Simulation summary

single phosphorus atom substituted into the molybdenum lattice 3.0 Å beneath the (100) face by rev-vdW-DF2 (remark: this method missed its lab check on pure metals) => E_subst for P replacing Mo, with μ(P) = E(PH3, gas) − (3/2)E(H2, gas) and μ(Mo) = E(solid Mo) per atom -0.42 eV, energy change on moving the impurity to this site from an equivalent site 4.6 Å below the surface -0.52 eV
m-hafnium dioxide, complex formed by interstitial H and an O monovacancy, charge -1, at a 4-fold site of O, C1 symmetry, local vibrational mode: the highest of 3 by r2SCAN => fraction of the mode's kinetic energy localized on the defect's H atom 0.99